Simulation summary

B3LYP run on calcium titanium oxide (space group R-3) finished: calculated minimum direct band gap = 5.66 eV, density ρ = 3.65 g/cc [expt.: CaTiO3 (Pnma): density 4.1 g/cm³ (293 K); CaTiO3 (orthorhombic perovskite, Pnma): smallest direct gap 3.5 eV (Gamma-Gamma, approximate)]
r2SCAN+U run on MnZrO₃ (space group Pnma) finished: net spin moment = 0.00 Bohr magnetons per atom